Computed values

BaMnZnF6 (P312) / WC / largest spin moment on one atom 4.169 μB
Ti5CN4 (001) surface (I4/mmm), 10.6-Å-thick slab / rMS-RPBEl (remark: doubtful: it includes the strain energy of another functional's geometry) / surface energy 1.33 J/m2
PdCuAgAu5 (C2/c) / PBEsol (remark: doubtful: it relaxed to a cell whose proportions differ from the given one's by over 8%) / volume 16.0 Å³/atom
TiSi4C5 (Cm), C-site P (P_C) (site 3 of 5), with 10% phosphorus / HSE06 / theoretical widest gap near the Fermi level 1.785 eV / theoretical gap between filled and empty levels 0.000 eV
Mg4Pd5Bi (110) surface (P4/mmm), 9.1-Å-thick slab / PBEsol / work function 4.15 eV
Hf2Mn3Ge4 (Fmmm) / MACE-MPA-0 (machine-learned potential) / volume 15.4 Å³/atom
Rb2AcLaS4 (P2/m), S-site Sb (Sb_S) (next to 2 Ac, 1 La and 3 Rb), 1-in-16 replacement / CAM-B3LYP (remark: doubtful) / theoretical widest gap near the Fermi level 3.808 eV
orthorhombic silicon diarsenide, sheet, 1L / HSE06+D3 / mean distance to the nearest neighbour 2.375 Å / height between the outermost atoms 5.942 Å / lattice constant a 3.629 Å / lattice constant b 10.40 Å
NbRu6Al5 (Immm) / PBEsol / theoretical band gap 0.00 eV
Re3PtFe4 (Fmm2) / PBEsol / density of states within about 0.4 eV of the Fermi level 0.984 states/eV per atom / energy of mixing from ReFe and PtFe in the Pmma structure 32.60 meV/atom
AlGeO3 (P-31m) / HSE06 / elastic constant C44 49.38 GPa / Poisson's ratio (Hill average) 0.271 / longitudinal speed of sound in a polycrystal 7.720 km/s / transverse speed of sound in a polycrystal 4.327 km/s / elastic Debye temperature 632.7 K
In4GaAsSb4 (R3m), neutral Sb-site vacancy (V_Sb) (site 2 of 4), 30-atom supercell, referenced to the pure elements / PBEsol / defect formation energy 2.07 eV
Mn3PtS8 (R-3m), sheet, 2 ML / r²SCAN+rVV10 / ionization energy 6.20 eV
Mg4Zn2S4TeSe (Cm) / PBEsol / hole mass (harmonic mean over directions) 0.596 m_e / shear modulus (Hill average) 19.43 GPa / Young's modulus (Hill average) 52.37 GPa / highest zone-centre vibration of the computed cell 350.9 cm⁻¹ / energy of mixing from Mg2ZnS2Se and Mg2ZnS2Te in the Cmc21 structure 4.106 meV/atom / Poisson's ratio (Hill average) 0.348
Pu2Ni2In (100) surface (P4/mbm), 10.6-Å-thick slab / PBEsol (remark: not the ground state) / largest spin moment on one atom 4.924 μB
AgAl6 (I4/mmm), neutral Al-site vacancy (V_Al) (site 3 of 3), cell size N_atoms = 35 / MS-PBEl / density of states within about 0.4 eV of the Fermi level 0.339 states/eV per atom